Calculations on rhombohedral K2 Sb1 (R-3m, rhombohedral) (treated as non-magnetic) with r²SCAN yield a formation energy per atom of -0.56 eV per atom.

Calculations on triclinic Br8 Cs1 In5 O12 Te4 (P1, triclinic) with r²SCAN+rVV10 yield an energy relative to competing phases of 21 meV per atom.

With r²SCAN, we obtain for trigonal Hf2 Mg1 Pt2 Rh1 Sb3 (P3m1, trigonal) a modulus of rigidity of 59 GPa and a Young's modulus of 154 GPa.

With HSEsol, we obtain for orthorhombic Ag1 Br1 F3 H1 Sr3 (Imm2, orthorhombic) a calculated band gap of 1.45 eV.

With r²SCAN, we obtain for the (310) face of cubic F3 O3 Ta2 (I213, cubic) an E_surf of 0.84 J m⁻².

With r²SCAN, we obtain for B22P3S4 (P-3m1) a calculated band gap of 3.16 eV.

With r²SCAN+rVV10, we obtain for the (20-21) surface of Rb3O (P63/mcm) an E_surf of 0.16 J m⁻².

With r²SCAN, we obtain for the (21-30) face of hexagonal As1 Ca1 F2 Sc1 (P63mc, hexagonal) an E_surf of 0.74 J m⁻².

With r²SCAN, we obtain for orthorhombic B2 Be1 N2 O1 (Cmc21, orthorhombic) a net magnetic moment μ of 0.00 μB/atom.

Calculations on the (20-21) face of hexagonal Ni3 Pt1 (P63/mmc, hexagonal) with r²SCAN yield an E_surf of 2.03 J m⁻².

With r²SCAN, we obtain for the (111) face of tetragonal Ir3 Sm5 (P4/ncc, tetragonal) an E_surf of 1.14 J m⁻².

Calculations on the (001) surface of CoOs2As6 (P-1) (no spin) with r²SCAN yield an E_surf of 1.30 J m⁻².

Calculations on monoclinic Ag1 Au2 Li1 Na2 Se3 (C2/m, monoclinic) with r²SCANh yield an average volume per atom of 25.2 Å^3/atom.

Calculations on CuSi2BAs4 (I-4) with r²SCAN yield a K0 of 95 GPa.

Calculations on Cs3KSnO4 (P-1) with r²SCAN yield an average volume per atom of 25.3 Å^3/atom.

With r²SCAN, we obtain for orthorhombic Au2 Be1 Se4 Si1 (I222, orthorhombic) a formation energy per atom of -0.43 eV per atom.

With r²SCAN, we obtain for rhombohedral Ba2 O6 Sb1 Zr1 (R3, rhombohedral) a formation energy per atom of -2.90 eV per atom.

With r²SCAN, intrinsic part, bands filled at 300 K, we obtain for hexagonal As1 Ni2 Sb1 (P-6m2, hexagonal) a spin Hall conductivity (r2SCAN) of 1 ħ/e S/cm.

Calculations on monoclinic barium iodate (Cc, monoclinic) with r²SCAN+rVV10 yield a pressure coefficient of the mean refractive index of 33.31 10⁻³ per GPa, a max. stress optical coefficient (SOC) of 14.5 per TPa, a largest longitudinal-mode acousto-optic figure of merit of 56.41 10⁻¹⁵ s³/kg and a maximum Brillouin figure of merit n⁷p²/(ρv) of 830.2 10⁻⁹ m² s/kg.

Calculations on Lu4HfO8 (Cmc21) with PBE0 yield a static dielectric constant ε0 of 10.1.

Calculations on the (101) face of monoclinic Ge1 Mn1 O4 (P2/c, monoclinic) with r²SCAN yield an E_surf of 1.44 J m⁻².

With r²SCANh, we obtain for hexagonal Lu1 Nb3 O6 (P63/mcm, hexagonal) a calculated band gap of 2.01 eV.

With r²SCAN+rVV10, we obtain for the (10-1) surface of Ag6Sn3Ge3Si4P12 (Cm) (remark: may be polar) an E_surf of 1.06 J m⁻².

Calculations on the (114) surface of ZnInAlGeSb4 (I-4) with r²SCAN (remark: may be polar) yield an E_surf of 0.61 J m⁻².